Calculated properties

Q: What does PBEsol give for the (11-20) surface of CaPtAs in P-6m2 (6.3 Å film)?
A: The work function Φ is 4.15 eV.

Q: What does HSE06 give for Sr2Au3Al6 (10-10) in P-62m (d_slab = 6.9 Å)?
A: The work function Φ is 3.40 eV.

Q: What does vdW-DF2 give for a sheet of NbWTe4 in Cm (1 layer) (remark: doubtful)?
A: The work function Φ is 5.05 eV.

Task: estimate the r²SCAN result for Hf4SbAsP2 (11-20) in P-6m2 (d_slab = 5.6 Å).
Answer: work function Φ 4.07 eV

Q: What does PBEsol give for Au2AgAl (110) in P4/mmm (d_slab = 4.4 Å)?
A: The work function Φ is 4.61 eV.

Task: estimate the r2SCAN+D3(BJ) result for a 2D form of Ta5Te2 in I4/mmm (number of layers: 1).
Answer: work function Φ 3.82 eV

Task: estimate the PBEsol result for the (110) surface of Ge5Te6 in C2/m (11.6 Å film) (remark: doubtful: the cells may differ in a second way, such as a distortion that only some of them made, so their differences needn't come from the stated change).
Answer: work function Φ 4.69 eV

Task: estimate the HSE06 result for Ti2Fe3Pt4 (001) in C2/m (d_slab = 23.0 Å) (remark: doubtful).
Answer: work function Φ 4.17 eV

Q: What does rMS-RPBEl give for the (100) surface of SrMgPt2Zn in I-4m2 (8.3 Å film)?
A: The work function Φ is 3.30 eV.

Q: What does HSE03 give for the (10-10) surface of AuZn5 in P-62m (16.5 Å film)?
A: The work function Φ is 3.71 eV.

Q: What does r2SCAN+SOC give for Hf5N4 (101) in I4/m (d_slab = 11.5 Å)?
A: The work function Φ is 3.31 eV.

Q: What does HISS+SOC give for a film, in (11-20) orientation, of KTl (ca. 11 Å thick, outermost thallium exchanged for mercury) (remark: doubtful: this k-mesh is coarse for a metal)?
A: The work function Φ is 2.64 eV.

Task: estimate the MS1 result for Ti5Pd (110) in P4/mmm (d_slab = 8.2 Å).
Answer: work function Φ 3.78 eV

Q: What does r²SCAN give for Zr2Pd3NiAl2 (11-20) in P3m1 (d_slab = 8.4 Å)?
A: The work function Φ is 4.31 eV.

Task: estimate the BEEF-vdW result for the (100) surface of Zr2MoN3 in C2/m (11.4 Å film).
Answer: work function Φ 3.97 eV

Task: estimate the HSE06 result for the (110) surface of TiAgAl2 in P4mm (6.3 Å film).
Answer: work function Φ 4.16 eV

Task: estimate the MS1 result for UReB4 (010) in Cmmm (d_slab = 9.3 Å).
Answer: work function Φ 3.11 eV

Q: What does WC give for Cu2AlTeSe2 (110) in Cmc21 (d_slab = 11.9 Å)?
A: The work function Φ is 5.29 eV.

Q: What does r²SCAN give for Ti2ZnAl (110) in P4/mmm (d_slab = 7.9 Å)?
A: The work function Φ is 4.03 eV.

Q: What does PBEsol give for a film, in (110) orientation, of ZrAu2Ga (ca. 9 Å thick, outermost gold exchanged for palladium)?
A: The work function Φ is 3.98 eV.

Task: estimate the HSE12s result for ZrV3C4 (11-20) in R-3m (d_slab = 7.5 Å).
Answer: work function Φ 3.81 eV

Task: estimate the PBEsol result for the (110) surface of HfPd5In4 in P4/mmm (7.0 Å film).
Answer: work function Φ 4.46 eV

Q: What does HSEsol give for the (100) surface of ScMnRuSi2 in I-4m2 (3.9 Å film)?
A: The work function Φ is 4.13 eV.

Task: estimate the PBEsol result for the (010) surface of PdCo3SiGe3 in Cm (8.9 Å film).
Answer: work function Φ 4.78 eV